First-principles data

CNZr<sub>2</sub> [Pmmn, No. 59] by PET-OMat-S (machine-learned potential) → structural energy difference relative to the Fmmm form 0.460 meV/atom